Calculated properties

Within DFT (PBEsol), a sheet of Hf2PSe2Cl (remark: doubtful) is found to have a work function of 5.11 eV.
A sheet of CuSn3O4 was studied in PBE+D3(BJ) (remark: doubtful), where its work function equals 4.37 eV.
Within DFT (LDA), the (110) surface of ScTaRu2 (Fm-3m) (4.4 Å film) is found to have a work function of 3.96 eV.
Within DFT (PBE), the (11-20) surface plane of GaAs (gallium(III) arsenide) (P63/mmc) (3.8 Å film) is found to have a work function of 5.38 eV. Experimentally, GaAs (F-43m) has a work function of 4.7 eV.
Within DFT (PBE), the TaNbAsP(010) surface (Imm2) (5.1 Å film) is found to have a work function of 4.43 eV.
Within AM05, the (110) surface of RuNiSi2 (P4/mmm) (8.2 Å film) is found to have a work function of 4.60 eV.
A (100) film of Na3Sn (about 10 Å thick, with Cd for the outermost Na) was studied in r2SCAN+D3(BJ)+SOC, where its work function equals 3.26 eV.
the face-centered cubic nickel(001) surface (6.9 Å film) was studied in DFT (PBEsol), where its work function equals 5.02 eV. Measurements on it find a work function of 5.22 eV ((001) face).
the TiNiSi2(100) surface (Pmn21) (7.6 Å film) was studied in DFT (LDA), where its work function equals 4.53 eV.
Within DFT (LDA), the LiAuSn2(10-10) surface (P-3m1) (11.2 Å film) is found to have a work function of 4.21 eV.
The (010) surface of InGaN2 (R-3m) (9.5 Å film) was studied in DFT (PBEsol), where its work function equals 4.65 eV.
Within DFT (PBE), the MoAl5(10-10) surface (P6322) (12.7 Å film) is found to have a work function of 4.03 eV.